Computed values

With r2SCAN, we obtain for silver zinc oxide (Ag$_{2}$ZnO$_{2}$) (space group C2/c, No. 15) a modulus of elasticity in shear of 15 GPa and a Young's modulus of 43 GPa.